compound & space group & case & theory & ionization energy [eV] \\
\hline
CdZn$_{4}$S$_{2}$Te$_{3}$ & No. 8 & (010) facet, 4.2 Å thick & r2SCAN & 5.87 \\
RbScTe$_{2}$ & No. 166 & (11-20) facet, 6.4 Å thick & TASK & 4.02 \\